Calculated properties

| Formula | Case | Theory | Remark | Result |
|---|---|---|---|---|
| Ga-Zn-O in the amorphous phase (Ga:Zn at. ratio 1:5) | O atom (bonded to 4 Zn; 3.91 Å from the defect) at an O vacancy holding one H (charge -1; as H on metal; the missing O was bonded to 1 Ga and 3 Zn; nearest metals Ga at 1.6 Å, Zn at 1.8 Å, Zn at 2.1 Å, Zn at 2.7 Å and Ga at 3.2 Å) | r²SCAN | not checked against measurements; a learned potential made the glass; metals trap two of the electrons, and in HSE06 such forms are almost never as stable as charge +1; without the cell's charged background, about 0.2 eV higher per unit of positive charge; with the core hole its sign may differ | initial-state O 1s binding-energy shift (relative to its element's mean in the defect-free film) -0.47 eV; initial-state O 1s binding-energy shift (relative to the same atom without the defect) 0.00 eV |
| monoclinic (P21/c) Hf₀.₅Zr₀.₅O₂ with Gd on 6.25% and Ti on 3.12% of cation sites and compensating vacancies on 1.56% of O sites | zero external stress, random alloy modelled by one Zr₁₅Hf₁₄Gd₂TiO₆₃ SQS | LDA | - | mean static permittivity (at fixed strain) 18.6; lowest principal static permittivity (at fixed strain) 15.8; middle principal static permittivity (at fixed strain) 19.1; highest principal static permittivity (at fixed strain) 21.0 |
| reaction HfCp2Cl2* + H* → HfCp2Cl* + HCl* on Hf/N-terminated HfN(100) | - | harmonic transition-state theory on rev-vdW-DF2 | this method missed its lab check on barriers; only an estimate, as no saddle converged; a reactant or product has no intact minimum | log10 of the forward rate constant in s⁻¹ (200 °C, per site at unit coverages) -11.4; log10 of the forward rate constant in s⁻¹ (300 °C, per site at unit coverages) -7.3; log10 of the forward rate constant in s⁻¹ (400 °C, per site at unit coverages) -4.4 |
| oxygen vacancy with incorporated nitrogen near the interface between amorphous HfO₂ and the amorphous SiO₂ beneath it | at a depth of 2.7 Å in amorphous HfO₂ from interface 1 | HSE06 | one site in one model | net spin moment (charge state -1) 0.00 μB; length of the N atom's shortest bond, to Hf (charge state -1) 1.981 Å; intrinsic atomic orbital (IAO) charge of the N atom (charge state -1) -0.92 e |
| reaction Co(acac)3* → Co(CH3C(O)CHC(CH2)O)(acac)2* + H* on Co/Si-terminated CoSi(100) precovered with 1.3 acac per nm² | 1.56 nm² cell, acac: acetylacetonate | RPBE//rev-vdW-DF2 | the reactant is unbound in this method, so this means little | activation barrier from the adsorbed reactant 3.37 eV |
| gaseous V(NMe2)3 | name: tris(dimethylamido)vanadium | G0W0@ωB97X-D3(BJ)//ωB97X-D3(BJ) | not checked against measurements | binding energy of occupied level 7 (counted from the highest, with levels of like energy grouped) 8.5 eV; binding energy of occupied level 8 (counted from the highest, with levels of like energy grouped) 8.5 eV; binding energy of occupied level 9 (counted from the highest, with levels of like energy grouped) 10.7 eV; binding energy of occupied level 10 (counted from the highest, with levels of like energy grouped) 11.1 eV; binding energy of occupied level 11 (counted from the highest, with levels of like energy grouped) 11.2 eV; binding energy of occupied level 12 (counted from the highest, with levels of like energy grouped) 12.8 eV |
| a-SiO₂/a-InGaZnO₄ stack (model 2) | O atom (bonded to 1 Zn at 1.91 Å and 2 In at 2.10 to 2.23 Å; 2.7 Å from the defect's centre; 1.5 Å into the amorphous InGaZnO4 from the interface) at Cu on Ga's site with added H (charge 0; spin moment 1 μB; 3.6 Å into the amorphous InGaZnO4 from the interface) in a stack | PBEsol ΔSCF on HSE06 geometries | atoms' shifts narrowly missed their lab check; one small model of the interface; a lower structure may be missing | initial-state part of the O 1s shift (relative to the mean line inside the amorphous InGaZnO4 without the defect) -0.39 eV; final-state (screening) part of the O 1s shift (relative to the mean line inside the amorphous InGaZnO4 without the defect) -0.17 eV |
| otherwise clean InP(110) surface | reaction AsH2* → AsH* + H* (decomposition of an adsorbed fragment; the group's H moves to a surface P atom that is three or more bonds from its site) at two bonded surface atoms (In-AsH2 and P-H), in-plane supercell area 1.47 nm² | r2SCAN+rVV10 | - | zero-point correction to the activation barrier -0.07 eV |